Simulation summary

| crystal | symmetry | theory | shear modulus of elasticity [GPa] | modulus of elasticity in tension [GPa] |
|---|---|---|---|---|
| tetragonal AgBi2O4 | P4/ncc | DFT-r2SCAN | 15 | 40 |
| MnPt | P4/mmm | DFT-r2SCAN | 95 | 243 |
| Sc12Co2OsSnSi2 | P-6 | DFT-r2SCAN | 30 | 80 |
| trigonal Al8Lu3Tm | P3m1 | DFT-r2SCAN | 70 | 167 |